Compound & Space group & System & Theory & Remark & Result & measured \\
\hline
R8 Si & - & - & r2SCAN & - & arithmetic mean of the Voigt and Reuss shear moduli 70.87 GPa; Young's modulus (Voigt–Reuss–Hill average) 167.2 GPa; stiffness matrix element C11 195.9 GPa; stiffness matrix element C12 38.87 GPa; stiffness matrix element C13 40.82 GPa; stiffness matrix element C33 153.5 GPa & Si (Fd-3m): Young's modulus = 163 GPa (single crystal, listed for {111} crack plane); Si (diamond cubic, Fd-3m): shear modulus = 63.7 GPa (300 K, square root of c44(c11-c12)/2 from single-crystal constants) \\
Cu2BiMn3O8 & No. 159 & - & PBE+U & - & maximum local spin moment 3.900 μB & - \\
beta-MoGe2 & I4/mmm & +1% biaxial strain in the (001) plane, other dimensions held & PBE & - & frequency of the lowest Γ-point optical mode (negative values denote imaginary frequencies) 166.5 1/cm & - \\
ZnSnAs2 & No. 115 & - & LDA & - & elastic Debye temperature θD 273.0 K & ZnSnAs2 (chalcopyrite, I-42d): Debye temperature = 271 K \\
Mg4Ni3 & No. 12 & biaxial ε∥ = -4.5%, (001) plane & PBEsol & - & lattice constant a 9.411 Å; unit-cell parameter b 4.020 Å; c-axis lattice parameter 6.281 Å; ρ_calc 4.207 g/cc; mean distance to the closest neighbouring atom 2.488 Å; minimum first-shell coordination distance d_min of Ni 2.388 Å & - \\
TiSi & Cmmm & +1.2% biaxial strain in the (100) plane & PBE & - & near-Fermi-level density of states (DOS, window half-width ≈ 0.2 eV) 0.570 states/eV per atom; ΔE vs. the undeformed cell 2.547 meV atom⁻¹; average in-plane stress (tensile positive) 2.244 GPa & - \\
SrCaRu2O6 & No. 121 & - & MACE-MPA-0 (machine-learned potential) & - & frequency of the lowest Γ-point optical mode (negative values denote imaginary frequencies) -123.3 1/cm & - \\
HfSnSe4 & - & sheet, on the lattice of HfSnS4 & PBEsol & - & frequency of the lowest Γ-point optical mode (negative values denote imaginary frequencies) 31.75 1/cm & - \\
CaBi2Pb & P4/mmm & +0.5% uniaxial strain along [100] & PBEsol & - & near-Fermi-level density of states (DOS, window half-width ≈ 0.2 eV) 0.595 states/eV per atom; Fermi-surface average of vF 6.821 10⁵ m/s; ΔE vs. the undeformed cell 0.014 meV atom⁻¹; uniaxial stress (tension positive) 0.099 GPa & - \\
MnFe2 & Cmmm & +1% biaxial strain in the (001) plane & revPBE & - & near-Fermi-level density of states (DOS, window half-width ≈ 0.2 eV) 1.082 states/eV per atom; spin polarisation of the electronic states near the Fermi level 53.40 %; maximum local spin moment 2.353 μB & - \\
SiGe & No. 156 & - & PBEsol & - & formation energy from the elements 0.02 eV/atom & - \\
Ba2ZrTiO6 & P4/mmm & - & PBEsol & - & lattice constant a 5.764 Å; c-axis lattice parameter 4.112 Å; ρ_calc 6.196 g/cc; mean distance to the closest neighbouring atom 2.180 Å; minimum first-shell coordination distance d_min of Zr 2.056 Å; longest Zr bond length in the first coordination shell 2.103 Å & - \\
Al3As2P & Cmc21 & - & PBEsol & doubtful & electron band mass 0.31 m₀ & - \\
WSe2 & - & sheet & PBE & - & lattice constant a 3.322 Å; mean distance to the closest neighbouring atom 2.550 Å; thickness d from the bottommost to the topmost atom 3.361 Å & - \\
CoMn2ReO6 & No. 2 & - & r2SCAN & - & net spin moment 0.20 μB per atom & - \\
Ba2Au3Sb3O8 & R32 & at 5 GPa & PW91 & - & near-Fermi-level density of states (DOS, window half-width ≈ 0.4 eV) 0.356 states/eV per atom & - \\